{"compound": "free-standing β-Ga2O3 (100) slab (C2/m phase) with 6 cation layers", "system": "indices based on a 12.2 × 3.0 × 5.8 Å unit cell, 2×1 supercell, coverage of 2 H2O per 35 Å² on each side", "method": "r2SCAN+rVV10", "remark": "not checked against measurements", "longitudinal surface stress along the 6.08 Å edge of the surface cell (negative if compressive) [N/m]": 0.75, "surface stress component perpendicular to the 6.08 Å axis (positive in tension) [N/m]": 1.05, "absolute shear surface stress along the 6.08 Å lattice vector [N/m]": 0.12}